Simulation summary

r²SCAN run on orthorhombic Ba1 Cu1 La1 Se3 [#62] finished: heat of formation = -1.9 eV per atom